compound	symmetry	system	theory	result	measured
ilmenite-type MnSnO₃	-	+3% (0001) biaxial strain	PBE+U	maximum local spin moment 4.487 μB	-
WC-type TaC	P-6m2	-	GGA-PBE	formation energy -0.23 eV per atom	TaC (Fm-3m): formation enthalpy = -143.6 kJ/mol (298 K)